M08-HX run on monoclinic Ca₂Ta₂O₇ [C2/m], Mo_Ta, 1/6 substitution finished: calculated highest occupied to lowest unoccupied eigenvalue gap = 5.781 eV, total spin moment per cell = 1 Bohr magnetons, maximum local spin moment = 0.860 Bohr magnetons
HSE12 run on monoclinic Ga₄NP₂As(010) slab [Cm], thickness t = 7.4 Å finished: CBM depth below vacuum = 3.50 eV
HSE06 run on tetragonal Ta₂Ru(001) slab [I4/mmm], thickness t = 4.8 Å finished: density of electronic states g(E) within roughly 0.2 eV on either side of the Fermi level = 0.994 states/eV per atom
LDA run on orthorhombic YMn₂PN(100) slab [Cmcm], thickness t = 3.6 Å finished: workfunction = 3.53 eV